Y3IrPtAl2Sn2 in Amm2
functional: r²SCAN
formation energy per atom: -0.93 eV per atom

TiNiSn in #62
functional: r²SCAN
DOS at the Fermi level: 0.69 per eV per atom